[DFT-PBE] (001)-oriented Co2Cu2Al surface (space group I4/mmm, tetragonal), t_film = 14.6 Å: density of states within about 0.2 eV of the Fermi energy = 1.112 states/eV per atom, DOS spin polarization near EF = -65.06 %, largest local magnetic moment (spin contribution) = 0.875 μ_B
[DFT-PBEsol] (11-20)-oriented TiAl surface (space group P-6m2, hexagonal), t_film = 10.1 Å: density of states within about 0.2 eV of the Fermi energy = 0.849 states/eV per atom
[DFT-PBEsol] CuAl6 (space group C2/m), (100) surface, 5.6 Å film: density of states within about 0.2 eV of the Fermi energy = 0.511 states/eV per atom
[DFT (LDA)] (100)-oriented RuCoNiSi6 surface (space group Imm2, orthorhombic), t_film = 5.7 Å: density of states within about 0.2 eV of the Fermi energy = 0.399 states/eV per atom
[optB86b-vdW] (11-20)-oriented CdSnTe2 surface (space group R-3m, rhombohedral), t_film = 6.7 Å: density of states within about 0.2 eV of the Fermi energy = 0.343 states/eV per atom
[DFT-PBEsol] (010)-oriented PtNiGe2 surface (space group P21/m, monoclinic), t_film = 5.4 Å: density of states within about 0.2 eV of the Fermi energy = 0.530 states/eV per atom
[DFT-PBEsol] (110)-oriented LaTh3Zn2 surface (space group Fmm2, orthorhombic), t_film = 7.3 Å: density of states within about 0.2 eV of the Fermi energy = 1.298 states/eV per atom
[DFT-PBEsol] ordered Si0.5Ge0.25Sn0.25 (space group R3m, rhombohedral) (remark: doubtful): density of states within about 0.2 eV of the Fermi energy = 0.071 states/eV per atom